Simulation summary

Q: What does r2SCAN+rVV10 give for BF3 on the (0001) face of hydroxylated hexagonal La2O3 with 10.0 OH/nm² (non-dissociative adsorption, θ = 0.83 nm⁻²) (remark: one of several forms of this termination; the surface is metastable, as it has a lower form)?
A: The shortest F_ads–La_surf bond distance is 2.71 angstrom, the shortest B_ads–O_surf bond distance is 1.46 angstrom, the d_min(H···F) for O-H···F hydrogen bonds donated by the surface is 1.92 angstrom and the largest B-F bond length change, adsorbed minus free molecule is 0.141 angstrom.